Simulation summary

Within HISS, Cu in place of In close to the boundary between an amorphous Al₂O₃ film and the underlying bixbyite-structure In₂O₃(001) (3.7 Å deep in bixbyite-phase In₂O₃, relative to interface 1) (remark: one site in one model; shallow levels aren't counted) is found to have a thermodynamically stable charge state q at E_F = E_v of bixbyite In₂O₃ of 0.00 e and a ground-state defect charge q for ε_F at the conduction-band minimum of In₂O₃ (bixbyite) of -1 e.